r2SCAN on r2SCAN+rVV10 geometries predicts that the reaction Si-O + NH3 → Si-NH2 + H-O of one molecule with one Si-O bond in TiSi2O6 in non-crystalline form (attack at Si with 4 O nearest neighbors, breaking a typical 1.6 Å bond to O, which has 1 Si and 2 Ti neighbors and bond angles of 100° and 151° with that bond) (remark: barely checked against measurements; a learned potential made the glass; other bonds change too; probably about 0.2 eV too low, to judge by coupled cluster on molecules; the search is unsure in glasses with a metal; includes the molecule's move from another atom, where it may react more easily; the attacked bond doesn't fully break) has a barrier height from the molecule's lowest-energy configuration adjacent to the bond of 2.16 eV.

rev-vdW-DF2 predicts that the band of the umbrella of CH3 bonded to O (one mode per cell) at the reacting site after the step O-HfCl3* + MeOH → O-HfCl2(OMe)* + HCl (earlier: HfCl4 binds at O-H and loses Cl as HCl) on α-cristobalite SiO2(101) with a single-silanol density of 4.9 nm⁻² (slab model with a cell area of 1.6 nm²) (remark: such values missed their lab check in r2SCAN+rVV10; the product may have lower forms) has a harmonic vibrational frequency of 1426 1/cm.

HSE06//r2SCAN+rVV10 predicts that Si0.5Ge0.5(100) p(2×2) buckled-dimer surface with 9.8 O atoms nm⁻² adsorbed on the initially clean surface (in-plane supercell area: 1.23 nm2) (remark: a rebuilt layer, which a real surface needn't reach; one random arrangement of the alloy; r2SCAN+rVV10 missed its lab check on level shifts) has a vacuum level offset between the modified and unmodified surfaces (modified minus unmodified), referenced to the bulk-like region of the slab of -0.60 eV.

r2SCAN+rVV10 gives the reaction Si-H + CH3OH → Si-OCH3 + H2 of one molecule with one Si-H bond in hydrogenated amorphous silicon, with 10% H (modelled as H12Si108) (at one 1.49 Å bond picked for a low product, with the attacked Si bonded to 1 H and 3 Si, and the leaving H to 1 Si, in the product) (remark: a learned potential made the glass) a Si···O separation of the attacked centre and the guest molecule's O of 1.64 angstrom.

r²SCAN gives a Ga atom (with a share of the trapped electrons; neighbours O at 1.89, 1.90 and 1.93 Å; nearest metal Ga at 2.52 Å; 4.05 Å from the defect) at an O vacancy holding one H (charge -1; as H on metal; the missing O was bonded to 3 Ga; nearest metals Ga at 2.0 Å, Ga at 2.0 Å, Ga at 2.6 Å, Ga at 2.7 Å and Ga at 3.0 Å) in amorphous Ga2O3 (remark: such values missed their lab check; a learned potential made the glass; metals trap two of the electrons) a ⁷¹Ga quadrupolar coupling constant C_Q of -18.2 MHz and an EFG tensor asymmetry of 0.60.

optB88-vdW//rev-vdW-DF2 predicts that Ir(hfac)(CO)2 adsorbed on Ir(211) precovered with 5.5 O per nm² (1.82 nm² cell, hfac: hexafluoroacetylacetonate) (remark: the same calculation in rev-vdW-DF2 missed its lab check on clean surfaces; the layer rearranges into a higher form than its reference, and a lower one may exist; the search may have missed a lower arrangement of the layer) has an adsorption energy E_ads (negative = bound) of -1.63 eV.

RPBE//r2SCAN+rVV10 gives the reaction Ba* + F* + Ga(NMe2)3(g) → Ba(NMe2)* + GaF(NMe2)2(g) at a top Ba atom (originally bonded to 7 F) on BaF2(111) (in-plane supercell area: 1.48 nm2) (remark: not checked against measurements) a ligand uptake energy (negative = exothermic) of 1.68 eV.

r2SCAN+rVV10 predicts that the etch step Cl2(g) → Cl (on a further Ge) + Cl (on a further Ge), with the surface's Ge-Ge and Ge-Ge parted, and Ge-H formed (the first reaction of Cl2 near the Ge-Ge back bond of (*Ge)GeCl3; once the site has reacted with 2 HCl) on Ge(111) with a single hydrogen atom chemisorbed on each first-layer germanium atom (lateral cell size: 1.25 nm²) (remark: not checked against measurements) has an E_ads of the reactant (negative if bound) of -0.31 eV and a relative energy of the product (separated reactants = 0) of -0.81 eV.